| Formula | Space group | Method | Bulk modulus [GPa] |
|---|---|---|---|
| TiGeO4 | Cmmm, orthorhombic | rigid-ion Morse (force field) | 253 |
| CaYSbS | P4/mmm, tetragonal | rev-vdW-DF2 | 59 |
| MgZr3 | Pm-3m, cubic | EAM (force field) | 107 |
| zinc germanium dinitride | R3m, rhombohedral | MACE-MPA-0 (machine-learned potential) | 147 |